Calculated properties

Crystal & Method & Distance to the nearest Ni atom (at its lowest site) [Å] & Height above the clean surface's outermost atom (at its lowest site) [Å] & Bader charge (at its lowest site) [e] & Magnitude of its Hirshfeld spin moment (at its lowest site) [μB] & Energy in the hcp hollow less that in the fcc hollow [eV] \\
\hline
lone Ta atom adsorbed on Ni(111) with both in-plane lattice constants expanded by 1.5% & RPBE & 2.26 & 1.61 & 0.82 & 0.20 & -0.116 \\